DFT results

Calculations on osmium ruthenium phosphide (OsRuP4) [No. 10] with GGA-PBEsol (remark: without LO-TO splitting) yield a highest-frequency Γ mode without LO–TO splitting of 525 cm-1.
With HSE, we obtain for Pb3GeO8 [No. 148] a hole effective mass (harmonic mean over directions) of 1.495 m_0.
With GGA-PBEsol, we obtain for InB4P4Sb [No. 82] an elastic stiffness constant C13 of 80.23 GPa, an elastic stiffness constant C33 of 230.1 GPa, an elastic stiffness constant C44 of 118.6 GPa, a Hill-averaged Poisson ratio of 0.195, a Vickers hardness predicted by an empirical model of 14.64 GPa and a longitudinal acoustic velocity (polycrystalline average) of 7.518 km s⁻¹.
Calculations on rhombohedral CsGeBr3 [R3m] with r²SCAN yield a cell volume per atom of 36 Å3/atom.
Calculations on A15 V3Al with rSCAN yield a net spin moment of 0.5 μB/atom.
With PET-OMat-S (machine-learned potential), we obtain for rubidium lithium mercury telluride (RbLiHgTe) [No. 216] a formation energy from the elements of -0.6 eV atom⁻¹.
With GGA-PBEsol, we obtain for ordered ZnYCuAs1.5P0.5 [No. 8] (biaxially strained by +1% in the (001) plane) a cell volume per atom of 19 Å3/atom.
With MACE-MPA-0 (machine-learned potential), we obtain for InGa2BN4 [No. 160] a cell volume per atom of 11 Å3/atom.